DFT results

At the DFT-PBEsol level, a single Ru adatom at an A step (with a square microfacet), with Sn in every third site of its edge, of Ru(0001) (remark: the same calculation in r2SCAN+rVV10 missed its lab check on barriers; the adatom is metastable, as it's lower once it enters or rearranges the surface; functionals disagree on its spin; the added element's arrangement is assumed) shows an additional step-edge barrier for exchange descent, taken as descent saddle energy minus terrace saddle energy of -0.058 eV.